Simulation summary

crystal & theory & calculated smallest valence-to-conduction band gap at the same k-point [eV] & observed \\
\hline
NaCl-type TlI & LDA & 1.470 & TlI (Cmcm): band gap 2.79 eV \\